Computed values

GGA-PBE predicts that a nanosheet of phosphorus (P) (-1.6% biaxial strain in its plane) has a conduction band minimum below the vacuum level of 4.23 eV. optB88-vdW gives a nanosheet of lead sulfide (PbS) (on the lattice of PbSe) a conduction band minimum below the vacuum level of 3.16 eV. GGA-PBEsol gives a nanosheet of Mg$_{3}$Pb$_{2}$SiCl$_{18}$ a conduction band minimum below the vacuum level of 6.18 eV. rSCAN gives a nanosheet of MoSTe (remark: doubtful) a conduction band minimum below the vacuum level of 4.30 eV. GGA-PBE predicts that a nanosheet of tin selenide (SnSe) (remark: doubtful: the cell's symmetry or starting geometry may have kept it from a lower structure) has a conduction band minimum below the vacuum level of 3.47 eV. GGA-PBEsol predicts that a nanosheet of molybdenum diselenide (MoSe$_{2}$) (+2.4% uniaxial strain in its plane, at right angles to a shortest lattice vector) has a conduction band minimum below the vacuum level of 3.91 eV. GGA-PBE gives a nanosheet of gold(I) chloride (AuCl) (on the lattice of AuBr) a conduction band minimum below the vacuum level of 3.59 eV. r²SCAN predicts that a nanosheet of copper(II) fluoride (CuF$_{2}$) has a conduction band minimum below the vacuum level of 6.42 eV. PBE+D3 predicts that a nanosheet of gallium telluride (GaTe) (on the lattice of GaSe) has a conduction band minimum below the vacuum level of 3.63 eV. PBE+D3(BJ) predicts that a sheet of InGaS2 (on the lattice of InGaSe2) (remark: doubtful) has a conduction band minimum below the vacuum level of 5.23 eV. PBEsol+D3(BJ) predicts that a sheet of MgH2O2 has a conduction band minimum below the vacuum level of 0.61 eV. DFT-LDA predicts that a sheet of Sb2Te3 (+2% uniaxial strain in its plane, at right angles to a shortest lattice vector) has a conduction band minimum below the vacuum level of 4.30 eV. r2SCAN+rVV10 gives a sheet of Ge2SeTe (+3% biaxial strain in its plane) a conduction band minimum below the vacuum level of 3.77 eV. PBE+D3(BJ) predicts that a sheet of SnO2 has a conduction band minimum below the vacuum level of 5.73 eV. WC predicts that a nanosheet of SnSSe (remark: doubtful) has a conduction band minimum below the vacuum level of 5.56 eV. HSE gives a nanosheet of As$_{2}$Te$_{2}$Se a conduction band minimum below the vacuum level of 3.90 eV. r²SCAN predicts that a nanosheet of CdBrI (+0.8% biaxial strain in its plane) (remark: doubtful) has a conduction band minimum below the vacuum level of 3.79 eV. GGA-PBEsol predicts that a nanosheet of ordered W$_{0.5}$Mo$_{0.5}$S$_{2}$ has a conduction band minimum below the vacuum level of 4.05 eV. GGA-PBE predicts that a nanosheet of Sn$_{2}$VS$_{4}$Se$_{2}$ (remark: doubtful) has a conduction band minimum below the vacuum level of 5.76 eV. rSCAN gives a sheet of CaI2 (on the lattice of PbI2) a conduction band minimum below the vacuum level of 2.69 eV. HSE predicts that a nanosheet of CoNbS$_{4}$ (+1% uniaxial strain along a shortest lattice vector) (remark: doubtful: the step to a band edge, which was taken from another method's bands, may not hold here) has a conduction band minimum below the vacuum level of 5.00 eV. SCAN gives a nanosheet of ordered Hf$_{0.5}$Ti$_{0.5}$SSe a conduction band minimum below the vacuum level of 5.44 eV. rSCAN gives a nanosheet of IrNbS$_{4}$ a conduction band minimum below the vacuum level of 5.10 eV. r²SCAN predicts that a nanosheet of ordered WS$_{0.5}$Se$_{1.5}$ (+0.8% uniaxial strain in its plane, at right angles to a shortest lattice vector) (remark: doubtful) has a conduction band minimum below the vacuum level of 3.96 eV. GGA-PBE gives a sheet of ZrSn3S8 a conduction band minimum below the vacuum level of 5.84 eV. HSE06@PBE gives a nanosheet of Mg$_{2}$H$_{2}$O$_{3}$ (+1.5% biaxial strain in its plane) a conduction band minimum below the vacuum level of 0.91 eV. DFT-LDA predicts that a nanosheet of WTeSe (+0.75% biaxial strain in its plane) has a conduction band minimum below the vacuum level of 3.70 eV. DFT-LDA gives a nanosheet of InSbSeTe$_{2}$ (remark: doubtful) a conduction band minimum below the vacuum level of 4.63 eV. rSCAN gives an isolated sheet of VReS4 (constrained to the MoReS4 lattice) a conduction band minimum below the vacuum level of 4.99 eV. GGA-PBE gives a nanosheet of ordered Zn$_{0.5}$Hg$_{0.5}$Br$_{2}$ a conduction band minimum below the vacuum level of 4.77 eV. PBE+D3(BJ) gives a nanosheet of boron arsenide (BAs) a conduction band minimum below the vacuum level of 4.25 eV. GGA-PBEsol predicts that a nanosheet of Hf$_{2}$ZrS$_{4}$Se$_{2}$ (+3.2% uniaxial strain along a shortest lattice vector, other dimensions held) has a conduction band minimum below the vacuum level of 5.10 eV.